Calculated properties

We ran ωB97M-V//r²SCAN+rVV10 on the reaction O-HfCl3* + H2O2 → O-HfCl2(OOH)* + HCl (co-reactant's ligand exchange; following O-H* + HfCl4 → O-HfCl3* + HCl; the grafted Hf is bonded to one O and one OH of the surface) on α-cristobalite SiO2(101) with 4.9 Q3 silanols (single Si-OH) per nm² (surface cell area 1.63 nm²) (remark: r2SCAN+rVV10 missed its lab check on barriers) and found that its activation energy with respect to the adsorbed reactant is 1.10 eV, its transition-state energy relative to the separated reactants is 0.15 eV, its barrier for the back reaction of the adsorbed products is 0.11 eV and its overall activation energy, largest rise from any state to a later one, with desorption included is 1.10 eV.
When the reaction Si-H* + HfI4 → Si-HfI3* + HI on H/Si(100)-(2×1) at one H per dimer atom (1.18 nm² surface unit cell) is calculated with optB88-vdW//r²SCAN+rVV10 (remark: r2SCAN+rVV10 missed its lab check on barriers), the energy barrier with respect to the adsorbed state is 1.69 eV and the transition-state energy relative to the separated reactants is 1.06 eV.